With HSE06 on r2SCAN geometries, we obtain for an In atom (bonded to 6 O; 2.82 Å from the defect) at interstitial H (charge +1; as a hydroxyl; nearest metals In at 2.5 Å, In at 2.7 Å, In at 2.7 Å, In at 2.8 Å and In at 2.9 Å) in a-In-Ga-O (cation ratio In:Ga = 2:1) (remark: such values missed their lab check, which had only other elements; a learned potential made the glass) a ¹¹⁵In C_Q of 214 MHz.
Calculations on an In atom (bonded to 6 O; 2.81 Å from the defect) at interstitial H (charge +1; as a hydroxyl; nearest metals In at 2.6 Å, Ga at 2.7 Å, In at 2.7 Å, In at 2.8 Å and In at 2.8 Å) in amorphous oxide with a metal composition of In:Ga:Zn = 3:1:1 with r²SCAN (remark: such values missed their lab check, which had only other elements; a learned potential made the glass) yield a ¹¹⁵In C_Q of -189 MHz and an EFG asymmetry parameter η of 0.36.
Calculations on an In atom (with a share of the trapped electrons; neighbours O at 2.11, 2.12, 2.18 and 2.28 Å; nearest metal Zn at 3.07 Å; 2.79 Å from the defect) at interstitial H (charge -1; as a hydroxyl; nearest metals Zn at 2.4 Å, Zn at 2.7 Å, Zn at 2.7 Å, In at 2.8 Å and In at 2.9 Å) in amorphous In-Zn oxide (In:Zn = 2:1) with r²SCAN (remark: such values missed their lab check, which had only other elements; a learned potential made the glass; it may ionize in a larger cell; metals trap two of the electrons, and in HSE06 such forms are almost never as stable as charge +1; includes a lasting rearrangement of the glass) yield a ¹¹⁵In C_Q of 179 MHz and an EFG asymmetry parameter η of 0.56.
Calculations on an In atom (bonded to 6 O at 2.13 to 2.28 Å) (the higher in coupling of 2 such) in a-In-Zn-O (cation ratio In:Zn = 5:1) (quenched, defect-free, sample ID 5) with HSE06 on r2SCAN geometries (remark: such values missed their lab check, which had only other elements; a learned potential made the glass) yield a ¹¹⁵In C_Q of 220 MHz.
With r²SCAN, we obtain for an In atom (bonded to 6 O at 2.10 to 2.36 Å) (the 3rd highest in coupling of 3 such) in amorphous In-Ga oxide (In:Ga = 3:1) (defect-free, quenched sample 8) (remark: such values missed their lab check, which had only other elements; a learned potential made the glass) a ¹¹⁵In C_Q of -190 MHz and an EFG asymmetry parameter η of 0.57.
With LAK on r2SCAN geometries, we obtain for an In atom (bonded to 5 O; to 6 O without the defect; 2.57 Å from the defect) at an O vacancy (charge 0; the missing O was bonded to 1 In and 3 Zn; nearest metals Zn at 1.6 Å, Zn at 1.8 Å, Zn at 1.8 Å, In at 2.6 Å and Zn at 3.1 Å) in a-In-Zn-O (cation ratio In:Zn = 1:3) (remark: such values missed their lab check, which had only other elements; a learned potential made the glass) a ¹¹⁵In C_Q of 148 MHz.
With HSE06 on r2SCAN geometries, we obtain for an In atom (bonded to 5 O; 3.15 Å from the defect) at interstitial H (charge -1; as H on metal; nearest metals In at 2.1 Å, In at 2.2 Å, In at 2.4 Å, In at 2.5 Å and In at 3.2 Å) in a-In$_2$O$_3$ (remark: such values missed their lab check, which had only other elements; a learned potential made the glass; usually not the lowest form at this charge; includes a lasting rearrangement of the glass) a ¹¹⁵In C_Q of 111 MHz.
Calculations on an In atom (bonded to 6 O; 3.83 Å from the defect) at an O vacancy with one H 4.0 Å away (charge -1; as H on metal; the missing O was bonded to 2 In and 1 Ga; the metals nearest to the vacant site are Zn at 1.7 Å, In at 2.0 Å, In at 2.5 Å, Zn at 3.0 Å and Ga at 3.5 Å) in amorphous InGaZnO4 (cooled at 270 K/ps) with LAK on r2SCAN geometries (remark: such values missed their lab check, which had only other elements; a learned potential made the glass; it may ionize in a larger cell; metals trap two of the electrons, and in HSE06 such forms are almost never as stable as charge +1) yield a ¹¹⁵In C_Q of 257 MHz.
With r²SCAN, we obtain for an In atom (bonded to 6 O at 2.08 to 2.37 Å) in amorphous oxide with a metal composition of In:Ga:Zn = 1:2:1 (quenched, defect-free, sample ID 8) (remark: such values missed their lab check, which had only other elements; a learned potential made the glass) a ¹¹⁵In C_Q of 202 MHz and an EFG asymmetry parameter η of 0.84.
Calculations on an In atom (bonded to 6 O at 2.12 to 2.31 Å) in amorphous oxide with a metal composition of In:Ga:Zn = 2:1:2 (quenched, defect-free, sample ID 6) with r²SCAN (remark: such values missed their lab check, which had only other elements; a learned potential made the glass) yield a ¹¹⁵In C_Q of -95 MHz and an EFG asymmetry parameter η of 0.41.
Calculations on an In atom (neighbours O at 2.11, 2.12, 2.17, 2.27 and 2.30 Å; H at 1.98 Å; nearest metal In at 3.18 Å; 1.97 Å from the defect) at an O vacancy holding one H (charge +1; as H on metal; the missing O was bonded to 3 In; nearest metals In at 2.0 Å, In at 2.1 Å, In at 2.4 Å, Ga at 3.1 Å and Zn at 3.3 Å) in amorphous oxide with a metal composition of In:Ga:Zn = 2:3:1 with LAK on r2SCAN geometries (remark: such values missed their lab check, which had only other elements; a learned potential made the glass) yield a ¹¹⁵In C_Q of -205 MHz and an EFG asymmetry parameter η of 0.69.
Calculations on an In atom (neighbours O at 2.06, 2.18, 2.20, 2.20 and 2.55 Å; H at 1.87 Å; nearest metal In at 3.14 Å; 1.87 Å from the defect) at an O vacancy holding two H (charge 0; as two H on metals; the missing O was bonded to 4 In; nearest metals In at 2.1 Å, In at 2.2 Å, In at 2.3 Å, In at 2.4 Å and Ga at 3.2 Å) in amorphous oxide with a metal composition of In:Ga:Zn = 4:1:1 with LAK on r2SCAN geometries (remark: such values missed their lab check, which had only other elements; a learned potential made the glass) yield a ¹¹⁵In C_Q of 236 MHz and an EFG asymmetry parameter η of 0.41.